{"formula": "amorphous SiO2 surface with an OH density of 4.1 nm⁻²", "case": "reaction [C2H2N3]* + Mo(CO)6 → [C2H2N3]Mo(CO)5* + CO at a full inhibitor layer of 1,2,4-triazole (bound by triazole + OH* → C2H2N3* + H2O; 3.4 per nm²), A = 1.45 nm², P = 10 Pa", "xc": "transition-state theory on ωB97M-V//r²SCAN+rVV10", "remark": "not checked against measurements; one patch of a glass that a learned potential made; the slab has a lower form; with estimated vibrations", "Arrhenius desorption energy E_des of the gaseous product, T = 250 °C [eV]": 0.10, "log10 of the first-order rate constant for desorption of the gaseous product in s⁻¹ at 250 °C": 12.6}